Calculated properties

formula	symmetry	case	functional	remark	result
GeH(GeH3)2-H + Br2 reaction (Ge–H oxidation, aqueous, Ge cluster model)	-	3 further explicit waters, etchant at 1 mol/L, one-step oxidation	r2SCAN-D4/SMD//B3LYP-D4	this method missed its lab check; the change with temperature is unreliable; rough, as its top isn't a saddle; ωB97M-V's barriers for Ge and SiGe are far above those from measured etch rates	log10 of the Eyring rate per bond in s⁻¹ (80 °C, 1 mol/L of etchant) 5.6
a-In–Ga–Zn–O with cation ratio In:Ga:Zn = 3:2:1	-	O atom (bonded to 2 In, 1 Ga and 1 Zn; 3.35 Å from the defect) at interstitial H (charge +1; as a hydroxyl; nearest metals In at 2.6 Å, In at 2.6 Å, Ga at 2.6 Å, Ga at 2.7 Å and In at 3.0 Å)	r2SCAN	not checked against measurements; a learned potential made the glass; without the cell's charged background, about 0.2 eV higher per unit of positive charge; with the core hole its sign may differ	initial-state O 1s binding-energy shift (relative to its element's mean in the defect-free film) 0.21 eV; initial-state O 1s binding-energy shift (relative to the same atom without the defect) 0.09 eV
single Cu adatom on 3%-biaxially-tensile-strained monolayer WS2	-	-	rev-vdW-DF2	the same calculation in r2SCAN+rVV10 missed its lab check on barriers	hopping diffusion barrier in the easiest direction 0.178 eV
Al–As bond cleavage in Al(OH)2(H2O)-AsH2 (a cluster model of AlAs) by H3PO4 in aqueous solution	-	3 further explicit waters, etchant at 1 mol/L, a path on which the metal first binds the new group	ωB97M-V/C-PCM//B3LYP-D4	this method missed its lab check; the change with temperature is unreliable; the metal has fewer neighbors than in many solids, so may react far more easily than its film; the metal may hold too few waters; ωB97M-V's barriers on metals are below measured ones	log10 of the Eyring rate per bond in s⁻¹ (80 °C, 1 mol/L of etchant) 4.3; log10 of the Eyring rate per bond in s⁻¹ (160 °C, 1 mol/L of etchant) 5.7
N occupying a lattice site of Si with additional H near the interface between a film of Si4O5N2 and its Si(001) substrate	-	7.3 Å into the Si from interface 1	r2SCAN	one site in one model; the passivant doesn't stay bonded at the defect; not checked against measurements	passivation reaction energy (negative if exothermic) exchanging atoms with H2 molecules (Fermi level at mid-gap of Si) -0.56 eV
bixbyite In2O3	Ia-3	Zn on In's site next to interstitial H, on the In site with 6 O neighbours at a mean 2.19 Å, net spin 1 μB at charge +1 and 0 μB at charge 0, in a metastable form at charge 0	r2SCAN	this method missed its lab check	transition level above valence band (+1/0) 0.16 eV; transition level below conduction band (+1/0) 1.51 eV
gaseous Pt(CO)2(py)	-	name: dicarbonyl(pyridine)platinum	binary-encounter-Bethe (BEB) theory on Hartree-Fock orbitals with an ωB97M-V threshold	not checked against measurements	total electron-impact ionization cross section at 8 eV 0.0476 Å²; total electron-impact ionization cross section at 10 eV 0.733 Å²; total electron-impact ionization cross section at 12 eV 1.99 Å²; total electron-impact ionization cross section at 15 eV 4.21 Å²; total electron-impact ionization cross section at 20 eV 8.35 Å²; total electron-impact ionization cross section at 30 eV 15.4 Å²
interstitial O near the interface of SiO2 on Si(001) (model 2)	-	5.7 Å into the amorphous SiO2 from interface 2, bonded to 1 O + 1 Si at charge 0, bonded to 2 Si at charge -2	HISS	one site in one model; a metastable level in HSE06; the same calculation in HSE06 missed its lab check	transition level above valence band of Si (0/-1) 1.19 eV; transition level above valence band of Si (-1/-2) 0.71 eV
bare monoclinic HfO2(-111)	-	band of the antisymmetric C-H stretch of CH3 bonded to N (the 2nd highest in wavenumber of 3 such; 2 modes per cell) at the reacting site after the step SiMe2(NMe2)2 → SiMe2(NMe2)* + NMe2*, 1.3 nm² cell	r2SCAN+rVV10	not checked against measurements; the product may have lower forms	infrared intensity (per cell, field normal to the surface) 21 km/mol
bulk AlAs (F-43m) in which 3.12% of the aluminum sites are occupied by germanium (impurity density 6.8×10²⁰ cm⁻³)	-	periodic array of neutral dopants, at the undoped r2SCAN lattice, no spin-orbit coupling	HSE06 on r2SCAN geometries	not checked against measurements; other states lie between the host-like edges	calculated change in the band gap on doping (between the host-like band edges) -0.007 eV; calculated gap between the doped cell's filled and empty bands (at the sampled k-points) 0.056 eV
the third transition state in the aqueous oxidation of the Si-C bond of Si(OH)F2-CH2SiH3 (a cluster model of SiC or SiCO) by peracetic acid	-	3 further explicit waters, etchant at 1 mol/L, multistep oxidation; at this point: C-O forms, Si-C breaks and O-O breaks	ωB97M-V/SMD//B3LYP-D4	probably too high, as this functional overestimates saddles with a long O-O bond	Si-C Wiberg bond order (bond to the leaving group) 0.49; intrinsic atomic orbital charge on the central Si 1.88 e; intrinsic atomic orbital charge on the leaving C -1.00 e
gaseous GaMe2(hmds)	-	name: (bis(trimethylsilyl)amido)dimethylgallium	binary-encounter-Bethe (BEB) theory on G0W0 levels//ωB97X-D3(BJ)	not checked against measurements	electron energy at the peak of the ionization cross section 70 eV